Task: estimate the r2SCAN+D3(BJ) result for trigonal Se (P3121, #152) (remark: doubtful: it relaxed to a cell whose proportions differ from the given one's by over 8%).
Answer: effective mass of electrons 0.22 mₑ

Task: estimate the r2SCAN+rVV10 result for ordered HgTe0.375Se0.625 (Cm, #8).
Answer: heat of formation -0.15 eV per atom

Q: What does r2SCAN meta-GGA give for AgCdCr4Se8 (F-43m, #216)?
A: The K0 is 72 GPa.

Q: What does WC give for IrSc3Zn2 (P4/mmm, #123)?
A: The DOS within ~0.2 eV of EF is 0.714 states/eV per atom.

Task: estimate the AM05 result for InK2 (P6/mmm, #191).
Answer: V/N 39.9 Å³ per atom

Q: What does DFT (PBEsol) give for Au2BiIn4 (I4mm, #107)?
A: The heat of formation is -0.05 eV per atom.

Task: estimate the PET-OMat-S (machine-learned potential) result for Au3Ni4 (C2/m, #12).
Answer: GH 43.78 GPa, E_Hill 120.8 GPa, Poisson's ratio νH in the Hill approximation 0.380, longitudinal wave speed cL in a polycrystal 3.998 km/s, transverse elastic wave velocity in the polycrystal 1.759 km/s and Debye characteristic temperature from elastic data 246.2 K

Q: What does HSE06 hybrid DFT give for Cu2K2STe (Amm2, #38) (lattice fixed to that of Rb2Cu2STe)?
A: The average nearest-neighbor distance is 2.644 Å and the average nearest-neighbor distance at the 9-coordinate K site is 3.718 Å.